Calculated properties

1. Rh-Hg compound RhHg$_2$ (P4/mmm, tetragonal): r²SCAN shear modulus of elasticity 43.5 GPa, modulus of elasticity in tension 115 GPa, Poisson ratio 0.32, crystallographic density D$_x$ 13.1 g/cc, hydrostatic bulk modulus 105 GPa, universal anisotropy 1.4